We ran r2SCAN+rVV10 on the band of the bend of CH bonded to two C (the 9th highest in wavenumber of 9 such; one mode per cell) at the reacting site after the step Si-H* + SiPh(OMe)3 → Si-SiPh(OMe)2* + MeOH on H-passivated Si(100)-2×1 surface made up of H–Si–Si–H dimers (supercell cross-section 1.2 nm²) (remark: the product may have lower forms) and found that its harmonic wavenumber is 717 cm-1 and its harmonic wavenumber with D in place of H is 553 cm-1. When a Ga atom (bonded to 1 O at 1.85 Å and 2 As at 2.35 to 2.40 Å; 0.0 Å from the defect's centre; 1.1 Å into the GaAs from the interface) at a Ga dangling bond (backed by two As and one O) (charge +1; 1.1 Å into the GaAs from the interface) in a stack of Al2O3/Ga-terminated GaAs(001) is calculated with r2SCAN ΔSCF on HSE06 geometries (remark: atoms' shifts narrowly missed their lab check; one small model of the interface), the core-level Ga 2p binding-energy shift (relative to the mean line inside the GaAs without the defect) is 0.90 eV. We ran HSE06-D3(BJ)//r2SCAN+rVV10 on the ligand transfer F* + CH3COOH → CH3COO* + HF, which hands CH3COO to a top Hf atom (originally bonded to 6 F) on (100) facet of HfF4 (1.52 nm^2 surface supercell) (remark: r2SCAN+rVV10 missed its lab check on barriers) and found that its activation barrier (from the adsorbed state) is 1.24 eV, its transition-state energy (relative to the separated reactants) is -0.52 eV and its reverse barrier (from the adsorbed products) is 0.30 eV. When a shorted capacitor of polar (Pca21) ZrO2 (111) between Ru(0001) electrodes (6 cation planes thick, hcp Ru strained to fit the film, abrupt single-domain model, polarization counted from cubic fluorite, with 1 O added for each outermost cation at its top interface, polarized toward the top interface) is calculated with RPBE on r2SCAN+rVV10 geometries (remark: not checked against measurements), the shift of the top interface's electron barrier from the stoichiometric interface's is 0.26 eV. We ran r2SCAN with HSE06 band edges on B on Nb's site in ferroelectric LiNbO3 [R3c] (with the pure elements as reservoirs) (remark: not checked against measurements) and found that its formation energy with Fermi level in mid gap is 5.06 eV and its most stable charge with Fermi level in mid gap is -2 e. When Ag solute at the (11-23)[1-100] STGB in hcp Ru (GB solute coverage = 1.21 atoms nm⁻²) is calculated with r²SCAN (remark: this method missed its lab check), the segregation energy from its most stable site in bulk Ru (negative if bound) (most stable site) is -1.25 eV. We ran r²SCAN on the point defect Be_Ge in diamond-cubic Ge (at the measured lattice, charge -2, Td symmetry, local vibrational mode: the only one, 3-fold degenerate) and found that its harmonic wavenumber is 530 cm-1 and its harmonic wavenumber (64-site cell, one k-point) is 545 cm-1. We ran r2SCAN+rVV10 on the band of the Si-O stretch of OH bonded to Si (mixed with the motion of the slab's own bonds; bend of OH bonded to Si; the lower in wavenumber of 2 such; one mode per cell) at the reacting site after the step O-HfI3* + H → O-HfI2* + HI (earlier: HfI4 binds at O-H and loses I as HI) on α-cristobalite SiO2(101) with 4.9 single silanols per nm² (1.6 nm² cell) (remark: the product may have lower forms; less sure, as it couples to atoms that were held) and found that its share of the named motion in the band is 61 %. When the point defect B_i in MgZnO2 [Pmc21] (chemically ordered alloy) is calculated with r²SCAN, the Bader charge of the B atom (defect charge +3) is 2.40 e and the Bader charge of the B atom (defect charge +1) is 1.39 e. When an In atom (bonded to 5 O; 2.90 Å from the defect) at interstitial H (charge -1; as H on metal; nearest metals Zn at 1.6 Å, Zn at 1.7 Å, In at 2.9 Å, In at 2.9 Å and Zn at 3.0 Å) in amorphous In-Ga-Zn-O (In:Ga:Zn = 1:1:4) is calculated with HSE06 on r2SCAN geometries (remark: such values missed their lab check, which had only other elements; a learned potential made the glass; usually not the lowest form at this charge), the quadrupole coupling C_Q of ¹¹⁵In is 210 MHz. We ran r2SCAN+rVV10 on the reaction Si-O + H2 → Si-H + H-O of one molecule with one Si-O bond in amorphous Hf2Si2O5N2 (at one 1.59 Å bond picked as typical, with the attacked Si bonded to 2 O and 2 N, and the leaving O to 1 Si and 1 Hf at an angle of 171° to the bond, with the molecule beside it, before it reacts) (remark: a learned potential made the glass) and found that its distance from the attacked Si to the leaving O is 1.59 Å, its distance from the attacked Si to the molecule's attacking H is 4.98 Å, its distance from the molecule's attacking H to the transferred H is 0.76 Å and its distance from the leaving O to the transferred H is 3.68 Å. When the reaction H2 → H* + H* (dissociative adsorption) on bare InAs(110) facet (periodic surface cell, 1.57 nm²) is calculated with rev-vdW-DF2//r2SCAN+rVV10 (remark: not checked against measurements), the adsorption energy before reaction (negative if bound) is -0.06 eV, the reaction energy (from the separated reactants to the product) is 0.53 eV and the reaction energy (from the separated reactants to the product, at the best site found) is 0.21 eV. We ran r2SCAN on r2SCAN+rVV10 geometries on a surface O atom (bonded to 2 Zn, and to Sn of the adsorbate; 0.2 Å above the adsorbate-free surface's top heavy atom) beside the adsorbed product of the step O-H* + Sn(OMe)4 → O-Sn(OMe)3* + MeOH on (0001)-oriented wurtzite-phase ZnO, surface-hydroxylated to 5.6 bridging OH groups/nm² (θ = 0.92 nm⁻²) (remark: the slab has an unscreened polarization field; the product may have lower forms) and found that its Bader charge of O (ground state) is -1.25 e and its Bader charge of O (with the core hole, counting its charge) is -0.78 e. When an O atom (bonded to 1 Si at 1.58 Å and 1 Ga at 1.79 Å with an angle of 124°; 4.6 Å from the defect's centre; 0.6 Å into the amorphous SiO2 from the interface) at an O vacancy (charge 0; 1.4 Å into the amorphous SiO2 from the interface) in a stack of SiO2 layer on the (1-100) surface of GaN is calculated with HSE (remark: one small model of the interface), the intrinsic-atomic-orbital (IAO) charge of O (ground state) is -0.87 e. When an O atom (of a hydroxyl; neighbours Ga at 1.85 Å (which has 4 O), In at 2.15 Å (6 O); H at 0.974 Å; 0.97 Å from the defect) at interstitial H (charge +1; as a hydroxyl; nearest metals Ga at 2.4 Å, In at 2.6 Å, In at 2.7 Å, In at 3.0 Å and Ga at 3.1 Å) in amorphous InGaO_x (In/Ga = 1/2) is calculated with HSE06 ΔSCF on r2SCAN geometries (remark: a learned potential made the glass; without the cell's charged background, about 0.2 eV higher per unit of positive charge), the core-level O 1s binding-energy shift (relative to its element's mean in the defect-free film) is 1.81 eV. We ran optB86b-vdW on r2SCAN geometries on Au in solid solution in TiSi2 [Cmcm] (Δμ_i ≤ 0 and vacancy E_f ≥ 0 as the only bounds on the rich limits, no limits from other compounds) (remark: the same calculation in r2SCAN missed its lab check) and found that its equilibrium activation energy of diffusion by Si vacancies, from its most stable site (Ti-rich) is 1.10 eV and its equilibrium activation energy of diffusion by Si vacancies, from its most stable site (Si-rich) is 1.95 eV.